{"compound": "zirconium silicide Zr2Si", "space_group": "I4/mcm, #140", "system": "point defect Na_Si, x_Na = 12.5%", "method": "DFT (LDA)", "density of states within about 0.4 eV of the Fermi energy [states/eV per atom]": 0.704}